r2SCAN+U+rVV10 run on C4H16Cl2CuN4O8 [P-1] finished: average Bader volume of N = 12.2 Å³, average Bader volume of H = 4.8 Å³, average Bader volume of Cu = 10.2 Å³, average Bader volume of C = 7.8 Å³, average Bader volume of O = 15.8 Å³, average Bader volume of Cl = 5.4 Å³
r2SCAN+U run on F9RbV3 [P6/mmm] finished: optical dielectric constant (real part, 633 nm) = 1.9, imaginary permittivity ε″ at 633 nm = 0.02
r2SCAN meta-GGA run on BaPdAg2 [Cmcm] finished: L* value = 73, CIE 1976 a* coordinate = 3, b* value = 4, CIELAB chroma = 5
r2SCAN meta-GGA run on SrMg2Cu9 [P63/mmc] finished: mean Bader effective charge QB of Sr = 1.31 e, mean Bader effective charge QB of Mg = 1.54 e, mean Bader effective charge QB of Cu = -0.49 e
r2SCAN meta-GGA run on GaNb4Se8 [F-43m] finished: mean Bader effective charge QB of Ga = 1.08 e, mean Bader effective charge QB of Nb = 1.45 e, mean Bader effective charge QB of Se = -0.86 e
r2SCAN meta-GGA run on SbTi12Zn3 [Pmmm] finished: antimony 5p occupation number per atom = 3.8, occupied Sb 5p band centre relative to EF = -4.20 eV
r2SCAN meta-GGA run on Sc2Rh5Sn [Pbam] finished: Fermi-level density of states = 0.70 per eV per atom
r2SCAN+rVV10 run on Sb8Se3 [R-3m] finished: optical dielectric constant (real part, 633 nm) = 14, imaginary permittivity ε″ at 633 nm = 40
r2SCAN + SOC run on Br6NaTa [R-3] finished: bandgap (r2SCAN, SOC included) = 2.04 eV
r2SCAN+U shifted to the HSE06 gap run on βII-lithium iron silicate finished: photon energy hν at the 1 per micron onset of direct absorption = 3.95 eV, theoretical absorption onset energy minus bandgap = 0.23 eV, photon energy hν at the 10 per micron onset of direct absorption = 6.42 eV, 589 nm absorption coefficient due to k-conserving transitions = 0.00 per μm, theoretical maximum power conversion efficiency of a 0.5 μm thick solar cell from direct absorption = 0.1 %
r2SCAN meta-GGA run on Ba2ZnGa7 [P-4m2] finished: shear modulus of elasticity = 33.6 GPa, Young's modulus = 83.4 GPa, Poisson's coefficient ν = 0.24, density = 6.21 g/cm^3, B = 54.1 GPa, universal elastic anisotropy index = 0.15
r2SCAN meta-GGA run on As2Pt2SrY [P6_3/mmc] finished: ε2 at 0.5 eV excluding the intraband (Drude) term = 21, ε2 at 0.75 eV excluding the intraband (Drude) term = 11, ε2 at 1 eV excluding the intraband (Drude) term = 19, ε2 at 1.25 eV excluding the intraband (Drude) term = 23, ε2 at 1.5 eV excluding the intraband (Drude) term = 18, ε2 at 2 eV excluding the intraband (Drude) term = 9.9
r2SCAN meta-GGA run on Os2Si2Sm [I4/mmm] finished: shear modulus of elasticity = 94.4 GPa, Young's modulus = 238 GPa, Poisson's coefficient ν = 0.26, density = 11.4 g/cm^3, B = 166 GPa, universal elastic anisotropy index = 0.16
r2SCAN meta-GGA run on As2Mg4O [I4/mmm] finished: average Bader volume of Mg = 5.8 Å³, average Bader volume of As = 38.5 Å³, average Bader volume of O = 15.1 Å³
r2SCAN meta-GGA run on Ge3PrV [P6_3/mmc] finished: resistivity–mean free path product along the worst axis = 196 ×10⁻¹⁶ Ω m²
r2SCAN meta-GGA run on SrZnSi [C2/m] finished: ħω_p (intraband, unscreened) = 2.12 eV, unscreened plasma energy (minimum over polarisation directions) = 1.85 eV, energy of the lowest plasmon mode = 12.70 eV, αs (opaque sample) = 50 %, visible light transmission (VLT) through a 10 nm film = 20 %, width of the hyperbolic frequency range = 0.00 eV
r2SCAN+rVV10 run on C17H16O5 [P-1] finished: formation energy per atom = -0.2 eV atom⁻¹
r2SCAN shifted to the HSE06 gap run on GeLi2O2S2Sr [C2] finished: refractive index at 589 nm in a direction 4° from the a axis = 1.92, refractive index along the b axis at 589 nm = 1.98, RI at 589 nm (close to the ab-plane normal) = 2.10
r2SCAN meta-GGA run on InPt12Sn3 [P4/mmm] finished: Fermi-level density of states = 0.39 per eV per atom
r2SCAN + SOC run on Co2Fe7Zr3 [R-3m] finished: MAE per unit volume = -0.49 MJ/m³, magnetic anisotropy energy (MAE) = -0.057 meV per magnetic atom, spin contribution to the magnetization = 1.17 T
r2SCAN+rVV10 run on C6H8Cl4N4Pt [C2/c] finished: VB1–VB2 splitting = 0.00 eV
r2SCAN meta-GGA run on AgCrH6Rb2 [P-3m1] finished: electric field gradient Vzz at Rb = 4.14 ×10²¹ V/m², rubidium electric field gradient (EFG) asymmetry parameter = 0.00, magnitude of the Rb quadrupole coupling constant = 13.4 MHz, max. NQR freq. (Rb) = 6.68 MHz, electric field gradient Vzz at Cr = -0.102 ×10²¹ V/m², chromium electric field gradient (EFG) asymmetry parameter = 0.01
r2SCAN meta-GGA run on Ce3Sn5 [Cmcm] finished: bare plasma frequency ωpl = 2.06 eV, root-mean-square Fermi velocity = 2.33 ×10⁵ m/s, resistivity–mean free path product (ρλ) = 30.2 ×10⁻¹⁶ Ω m², minimum unscreened plasma frequency = 1.89 eV, Drude plasma energy (maximum over directions) = 2.26 eV, resistivity–mean free path product along the best axis = 26.6 ×10⁻¹⁶ Ω m²
HSE06 hybrid DFT run on C20H13ClO2S [P-1] finished: theoretical smallest direct gap = 3.42 eV, theoretical band gap with SOC = 3.36 eV